First-principles data

[r2SCAN ΔSCF] β-Si3N4 (space group P63/m, No. 176), B_Si defect, charge -1, atom: N with 1 B at 1.62 Å and 2 Si at 1.72 Å, 1.6 Å from the defect (remark: such values missed their lab check): N 1s core-level shift relative to the same site in the perfect crystal = -1.04 eV, N 1s XPS chemical shift vs. the mean of all nitrogen sites in the defect-free crystal = -0.94 eV, initial-state contribution to the N 1s core-level shift relative to the same site in the perfect crystal = -0.93 eV, final-state relaxation contribution to the N 1s BE shift from the perfect-lattice value at the same site = -0.11 eV
[r2SCAN ΔSCF on r2SCAN+rVV10 geometries] amorphous SiO2 after drying, with 1.4 free OH/nm² and exposed, strained Si centers, N atom (in C2H6N; bonded to 2 C, and to Si of the surface) of reacted Mo(NMe2)4 (split into C6H18MoN3 (on O) and C2H6N (on Si)), surface coverage 0.69 nm⁻² (remark: not checked against measurements; one small patch, and a learned potential made the glass; the surface is metastable, as it has a lower form; other products may be lower): core-level N 1s binding-energy shift (relative to N bonded to 2 C and Mo in gaseous Mo(NMe2)4) = 1.04 eV, initial-state part of the N 1s shift (relative to N bonded to 2 C and Mo in gaseous Mo(NMe2)4) = 0.88 eV, final-state (screening) part of the N 1s shift (relative to N bonded to 2 C and Mo in gaseous Mo(NMe2)4) = 0.16 eV
[HSE06 ΔSCF on r2SCAN geometries] wurtzite GaN (space group P63mc), vacancy of Ga next to a vacancy of N, charge -2, atom: N with 3 Ga at 1.85 to 1.86 Å, 2.1 Å from the defect (remark: such values missed their lab check): N 1s BE shift vs. pristine crystal = -2.23 eV
[PBEsol ΔSCF on r2SCAN+rVV10 geometries] a-HfO2 (6.7 OH/nm²), N atom (bonded to 2 H and N; accepting an H bond from O, donating an H bond to O) of intact adsorbed N2H4, surface coverage 0.84 nm⁻² (remark: not checked against measurements; one small patch, and a learned potential made the glass): N 1s binding energy minus that of N bonded to 2 H and N in gaseous N2H4 = -0.63 eV